Simulation summary

[r²SCAN] AgFeO3 in P4/mbm: magnetic moment = 0.6 μB per atom
[r²SCAN] V3Si5P in C2: magnetic moment = 0.0 μB per atom
[r²SCAN] Mn4Co2Ge3 in Ima2: density = 7.49 g/cm³, energy above competing phases = 18 meV/atom, cohesive energy = 3.99 eV/atom, states at Fermi level = 0.36 per eV per atom
[r²SCAN] CaHfNi2Sb2 in R3m: formation energy = -0.8 eV per atom
[PBEsol+U+V] CrMoO4 in Cmmm, element: Mo: mean U by linear response = 4.86 eV, mean V to the ligands by linear response = 1.24 eV, d share of the valence-band top by PBEsol+U+V = 43 %
[r²SCAN+rVV10] Cs2ZnPdF6 in Fm-3m: calculated band gap = 1.6 eV
[r²SCAN] ordered Cd0.2Zn0.8Te in R3m: volume = 30 Å³ per atom
[r²SCAN] CsFePd3As2 in I4/mmm: largest atomic moment = 2.91 μB, magnetisation = 0.00 T, size of the spin polarisation at Fermi level = 0.0 %, lead of parallel spins over the best other order = -352 meV per magnetic atom